baddeleyite-type hafnia, hafnium vacancy defect, charge +1, spin 1/2, about C1 symmetry, nucleus: Hf with 7 O at 2.01 to 2.36 Å, 2.1 Å from the atom with the most spin by r2SCAN on HSE06 geometries (remark: a lower, rearranged state exists; the state is in doubt; the isotropic part lacks core polarization) → ¹⁷⁷Hf isotropic hyperfine parameter a_iso -29.4 MHz, dipolar ¹⁷⁷Hf hyperfine coupling constant T (A∥ = a_iso + 2T) 1.22 MHz